First-principles data

| Crystal | Space group | Case | Theory | Remark | ¹³⁹La isotropic hyperfine coupling constant [MHz] | Axial component T of the ¹³⁹La A-tensor (A∥ = a_iso + 2T) [MHz] |
|---|---|---|---|---|---|---|
| hexagonal La₂O₃ | #164 | Al at the La position adjacent to Ge at the La position (AlLa–GeLa), charge 0, spin 1/2, about C1 symmetry, nucleus: La with 7 O at 2.34 to 2.76 Å, 3.8 Å from the atom with the most spin, mean of 2 alike | DD-PBE0 on HSE06 geometries | this charge is never the stable one; the isotropic part lacks core polarization | 28.3 | 2.11 |
| m-ZrO₂ | - | La at the Zr position adjacent to Nb at the Zr position (LaZr–NbZr), charge -1, spin 1/2, about C1 symmetry, nucleus: La with 7 O at 2.27 to 2.45 Å, part of the defect, 3.37 Å from the atom with the most spin | PBEsol on HSE06 geometries | hardly checked against measurements for such a metal; the isotropic part lacks core polarization | 0.89 | 0.66 |
| ZrSiO4 | I41/amd | La on Zr's site next to a vacancy of O, charge -2, spin 1/2, about Cs symmetry, nucleus: La with 7 O at 2.33 to 2.60 Å, part of the defect, 3.49 Å from the atom with the most spin | r2SCAN on HSE06 geometries | hardly checked against measurements for such a metal; the isotropic part lacks core polarization | -12.8 | -7.00 |
| ferroelectric orthorhombic HfO₂ | - | F at the O position adjacent to La at the Hf position (FO–LaHf), charge +1, spin 1/2, on the O site with 3 Hf at a mean 2.10 Å, about C1 symmetry, nucleus: La with 7 O at 2.29 to 2.97 Å and 1 F at 2.46 Å, part of the defect, 2.31 Å from the atom with the most spin | DD-PBE0 on HSE06 geometries | a lower, rearranged state exists; the electron may be partly the host's own; the isotropic part lacks core polarization | 106 | 50.2 |